Simulation summary

Task: estimate the DFT (PBEsol) result for Ti5Pd (space group P4/mmm) (remark: without LO-TO splitting).
Answer: highest zone-center phonon 269 cm-1

Task: estimate the hybrid DFT (HSE06) result for Tl2H2I3Br (space group No. 42) ((001) in-plane biaxial strain of +1%) (remark: without LO-TO splitting).
Answer: highest zone-center phonon 1553 cm-1

Q: What does hybrid DFT (HSE06) give for MgZr2Rh (space group No. 99) (ε_[110] = +1.5%, uniaxial) (remark: without LO-TO splitting)?
A: The highest zone-center phonon is 285 cm-1.

Task: estimate the PET-OMAD-S (machine-learned potential) result for Nb4CN (space group No. 65) (remark: without LO-TO splitting).
Answer: highest zone-center phonon 763 cm-1

Task: estimate the DFT (PBEsol) result for InGa2AlN2As2 (space group No. 6) (in the InGa2AlN2P2 lattice) (remark: without LO-TO splitting).
Answer: highest zone-center phonon 593 cm-1

Task: estimate the DFT (r2SCAN) result for WN2 (space group No. 227) (remark: without LO-TO splitting).
Answer: highest zone-center phonon 1251 cm-1

Q: What does hybrid DFT (HSE06) give for ZrCo2BSi (space group No. 107) (remark: without LO-TO splitting)?
A: The highest zone-center phonon is 532 cm-1.

Q: What does DFT (PBEsol) give for Y3AsTe2 (space group No. 164) (remark: without LO-TO splitting)?
A: The highest zone-center phonon is 212 cm-1.

Q: What does DFT (PBEsol) give for CaCuTeF (space group P4/nmm) (+1.5% biaxial strain in the (001) plane) (remark: without LO-TO splitting)?
A: The highest zone-center phonon is 272 cm-1.

Q: What does DFT (PBEsol) give for Ta2TiCo9 (space group No. 164) ((0001) in-plane biaxial strain of -1.5%) (remark: without LO-TO splitting)?
A: The highest zone-center phonon is 316 cm-1.

Q: What does DFT (r2SCAN) give for Hf4Au4InGa3 (space group No. 215) (under 1 GPa pressure) (remark: without LO-TO splitting)?
A: The highest zone-center phonon is 195 cm-1.

Task: estimate the SevenNet-l3i5 (machine-learned potential) result for Y3Sc2In2N7 (space group No. 139) (remark: without LO-TO splitting).
Answer: highest zone-center phonon 584 cm-1

Task: estimate the BLYP result for Na2Mg2PSb (space group No. 99) (remark: without LO-TO splitting).
Answer: highest zone-center phonon 301 cm-1

Task: estimate the SevenNet-l3i5 (machine-learned potential) result for Pt3Au2 (space group No. 164) (remark: without LO-TO splitting).
Answer: highest zone-center phonon 131 cm-1

Task: estimate the DFT (r2SCAN) result for InAlN2 (space group No. 160) ((10-10) in-plane biaxial strain of -1.6%) (remark: without LO-TO splitting).
Answer: highest zone-center phonon 763 cm-1

Task: estimate the DFT (PBEsol) result for zincblende MgTe (ε_[001] = -1%, uniaxial) (remark: without LO-TO splitting).
Answer: highest zone-center phonon 240 cm-1
In experiments on unstrained MgTe (phase not stated), the zone-centre TO phonon is 235 cm⁻¹ (300 K, Raman spectroscopy).